We ran r2SCAN on ScRu3B2 (space group P6/mmm) and found that its resistivity times mean free path, ρλ (along c) is 8.186 10⁻¹⁶ Ω m².